Calculated properties

Calculations on ZnAl2P2I2 (space group R3m) (at 2 GPa) with rVV10 yield a D(E) averaged from about 0.4 eV below to about 0.4 eV above EF of 0.347 states/eV per atom. With DFT (PBE), we obtain for In2AlN2As (space group Pm, #6) (using the In2AlN2P cell parameters) a D(E) averaged from about 0.4 eV below to about 0.4 eV above EF of 0.093 states/eV per atom.